First-principles data

Zr3Se3S2Te (P1) by rVV10 (remark: doubtful: the gap is so narrow that the bands may be inverted) → CBM effective mass 0.50 m0
Ga2In3Sb3Te3 (Pmm2) by PBEsol → computed energy gap 0.00 eV
YLaK2Te4 (P2/m) by TASK → hole effective mass mh* harmonically averaged over directions 0.523 m0
PdY2Si (Amm2) by HISS → volume per atom 22.6 Å3/atom
CsZnAs (P4/nmm) by BEEF-vdW → bulk elastic modulus 16 GPa
CuFeS (P4/nmm) by HSE06 → E_form 0.44 eV per atom
InB2P2Sb (P3m1) by r2SCAN → density of states within about 0.2 eV of the Fermi energy 0.092 states/eV per atom
1T-PdSe2, +0.75% [0001]/[1-100] shear strain by r2SCAN → density of states within about 0.2 eV of the Fermi energy 0.372 states/eV per atom, average Fermi velocity 4.993 10⁵ m/s, E(ε) − E(0) 0.055 meV atom⁻¹, σ_shear 0.082 GPa
Zn2CsRbAs2 (P-3m1) by LDA → bulk elastic modulus 38 GPa
In4Se5S (Cm), -1.2% [010] uniaxial strain by r²SCAN+D3(BJ) → unit cell dimension a 18.98 Å, lattice parameter b 3.862 Å, c-axis lattice parameter 6.952 Å, density 5.810 g/cc, mean nearest-neighbor separation 2.611 Å, shortest center-to-vertex distance in the Se coordination polyhedron 2.618 Å
GaZnAu2Mg (P3m1) by r2SCAN (remark: without LO-TO splitting) → ω_max(Γ) 273 1/cm
CaTlO6Cl (P312) by MACE-MPA-0 (machine-learned potential) → E_form -0.56 eV per atom
RhZr2Mg (P4mm), pressure: 6 GPa by r2SCAN (remark: doubtful) → shortest center-to-vertex distance in the Rh coordination polyhedron 2.727 Å
MoMgSrCaO6 (F-43m) by r²SCAN+D3(BJ) (remark: doubtful) → hole effective mass mh* harmonically averaged over directions 1.323 m0
PtWTa6 (I4/mmm) by PBEsol → E_form -0.20 eV per atom
ZnPbSSe (P3m1) by PBEsol → volume per atom 24.8 Å3/atom